DFT results

N12 gives a neutral Co interstitial in PbCo2F6 in P-31m (27-atom cell, from the pure elements) (remark: doubtful: it includes the strain energy of another functional's geometry) an E_form of 2.42 eV. r2SCAN meta-GGA gives the V_In^{×} defect (site 1 of 2) in tetragonal In3Al2Sb5 in I-4m2, No. 119 (30-atom supercell, elemental reference states) an E_form of 2.83 eV. DFT (PBEsol) predicts that the V_P^{×} defect (6-fold site) in hexagonal ZrRu6P4 in P-6m2, No. 187 (33-atom supercell, elemental reference states) has an E_form of 4.37 eV. HSE06 hybrid DFT gives the V_Zr^{×} defect (site 1 of 2) in trigonal Zr2O in P312, No. 149 (supercell of 36 atoms, under zirconium-rich conditions) (remark: doubtful: it includes the strain energy of another functional's geometry) an E_form of 2.57 eV. r2SCAN meta-GGA gives the Rh_P^{×} defect (next to 3 Rh) in trigonal La2RhPtP2 in P3m1, No. 156 (54-atom supercell, elemental reference states) (remark: doubtful) an E_form of 2.98 eV. revTPSS predicts that the V_O^{×} defect (3-fold site) in monoclinic magnesium oxalate in P21/c, No. 14 (28-atom supercell, elemental reference states) (remark: doubtful: it includes the strain energy of another functional's geometry) has an E_form of 5.08 eV. HSE06 hybrid DFT gives the V_Si^{×} defect in tetragonal ScHf5Si4 in P4/m, No. 83 (40-atom supercell, elemental reference states) (remark: doubtful: it includes the strain energy of another functional's geometry) an E_form of 3.57 eV. r2SCAN meta-GGA predicts that the V_Ru^{×} defect in orthorhombic LaRu2GeN in Cmcm, No. 63 (30-atom supercell, elemental reference states) has an E_form of 1.32 eV. r2SCAN meta-GGA gives the V_Te^{×} defect (site 4 of 4) in orthorhombic Cd3ZnTe4 in Pmc21, No. 26 (32-atom supercell, elemental reference states) an E_form of 2.99 eV. PET-OMat-S (machine-learned potential) gives the Sn_Pb^{×} defect (site 2 of 2) in orthorhombic Pb2CdSnS4 in Pmm2, No. 25 (32-atom supercell, elemental reference states) an E_form of 0.29 eV. DFT (PBEsol) gives the Al_Y^{×} defect in tetragonal YAlN2 in P-4m2, No. 115 (32-atom supercell, elemental reference states) an E_form of 0.03 eV. MACE-MPA-0 (machine-learned potential) predicts that a neutral S vacancy (next to 1 Hf and 2 V) in Hf3VS2Se6 in Cm (36-atom cell, from the pure elements) (remark: doubtful: it includes the strain energy of another functional's geometry) has an E_form of 1.47 eV. MS-PBEl predicts that a neutral N-on-C antisite in Nb4MoCN4 in P3m1 (40-atom cell, from the pure elements) (remark: doubtful: it includes the strain energy of another functional's geometry) has an E_form of -0.82 eV. MACE-MPA-0+D3(BJ) (machine-learned potential) predicts that the V_B^{×} defect (site 1 of 2) in monoclinic Ba2YB2O6Cl in P21/m, No. 11 (48-atom supercell, elemental reference states) has an E_form of 8.32 eV. r2SCAN meta-GGA gives a neutral S vacancy (site 2 of 2) in Y8As3PS4 in R-3m (32-atom cell, from the pure elements) an E_form of 4.85 eV. r2SCAN meta-GGA gives the V_Cu^{×} defect in tetragonal AgCu2 in I4/mmm, No. 139 (supercell of 27 atoms, under copper-rich conditions) an E_form of 0.76 eV. HSE06 hybrid DFT gives a neutral H interstitial in NiAuTe4 in P2/m (24-atom cell, from the pure elements) (remark: doubtful: it includes the strain energy of another functional's geometry) an E_form of 0.61 eV. r2SCAN meta-GGA predicts that a neutral Se vacancy (site 3 of 3) in Cd2Hg2SSe3 in Pm (32-atom cell, from the pure elements) has an E_form of 2.06 eV. MACE-MPA-0 (machine-learned potential) predicts that the Na_Rb^{×} defect in tetragonal RbNaSe in P4/nmm, No. 129 (24-atom supercell, elemental reference states) has an E_form of 0.56 eV. PET-OMat-S (machine-learned potential) gives the V_Zn^{×} defect in tetragonal PtAu2Zn in P4/mmm, No. 123 (32-atom supercell, elemental reference states) an E_form of 1.31 eV. DFT (PBEsol) predicts that a neutral Pt vacancy in Zr6PtPd in Pm-3 (32-atom cell, from the pure elements) has an E_form of 4.93 eV. DFT (PBEsol) gives a neutral Se vacancy (site 2 of 4) in KLaGeSe4 in P21 (28-atom cell, from the pure elements) an E_form of 1.19 eV. HSE06 hybrid DFT gives the O_i^{×} defect in monoclinic sodium germanate in Cm, No. 8 (36-atom supercell, elemental reference states) (remark: doubtful: it includes the strain energy of another functional's geometry) an E_form of 1.60 eV. r2SCAN meta-GGA gives the V_O^{×} defect (6-fold site) in monoclinic sodium yttrium oxide in C2/c, No. 15 (32-atom supercell, elemental reference states) an E_form of 7.12 eV. AM05 predicts that the V_Te^{×} defect in tetragonal Cd4Se3Te in P-4m2, No. 115 (32-atom supercell, elemental reference states) (remark: doubtful: it includes the strain energy of another functional's geometry) has an E_form of 2.71 eV. r2SCAN+D3(BJ)-ATM gives a neutral Sc-on-Pt antisite (site 2 of 4) in Ca2ScPt7P3 in I-4m2 (26-atom cell, from the pure elements) (remark: doubtful: it includes the strain energy of another functional's geometry) an E_form of 0.64 eV. r2SCAN+rVV10+SOC gives a neutral Te vacancy (next to 1 Cd, 2 Pb and 3 Sn) in PbCdSn2Te4 in P2/m (32-atom cell, from the pure elements) (remark: doubtful: it includes the strain energy of another functional's geometry) an E_form of 2.14 eV. DFT (PBEsol) predicts that a neutral Se-on-S antisite in Pb2CdSSe2 in Imm2 (30-atom cell, from the pure elements) has an E_form of 0.05 eV. SCAN+rVV10 predicts that the V_N^{×} defect in hexagonal Ti2SnN in P63/mmc, No. 194 (32-atom supercell, elemental reference states) (remark: doubtful: it includes the strain energy of another functional's geometry) has an E_form of 4.20 eV. HSE06 hybrid DFT gives a neutral Ga vacancy (site 3 of 4) in Ga4Al3P4As3 in Imm2 (28-atom cell, from the pure elements) (remark: doubtful: it includes the strain energy of another functional's geometry) an E_form of 4.66 eV. SCAN+rVV10 predicts that the Ru_La^{×} defect (3-fold site) in monoclinic CaLa2Ru in C2/m, No. 12 (24-atom supercell, elemental reference states) (remark: doubtful: it includes the strain energy of another functional's geometry) has an E_form of 2.40 eV. MACE-MPA-0 (machine-learned potential) predicts that the V_Te^{×} defect (site 2 of 2) in hexagonal titanium ditelluride in P63mc, No. 186 (supercell of 24 atoms, under tellurium-rich conditions) (remark: doubtful: it includes the strain energy of another functional's geometry) has an E_form of 1.95 eV.